Computed values

| formula | symmetry | case | method | result |
|---|---|---|---|---|
| hexagonal VRh3 | P63/mmc, hexagonal | - | r²SCAN+SOC | density of states N(E) averaged over approximately EF ± 0.4 eV 0.715 states/eV per atom |
| cubic Cu3Si (111) | Pm-3m, cubic | 10.4 Å film | DFT (PBEsol) | vacuum work function 4.90 eV |
| tetragonal ZrNi5As | P4/mmm, tetragonal | Sn incorporated on the As sublattice (Sn_{As}), 1 in 4 | MS0 | density of states N(E) averaged over approximately EF ± 0.4 eV 0.417 states/eV per atom |
| tetragonal SrAgZnSi2 | I-4m2, tetragonal | - | hybrid DFT (HSE06) | density of states N(E) averaged over approximately EF ± 0.2 eV 0.191 states/eV per atom |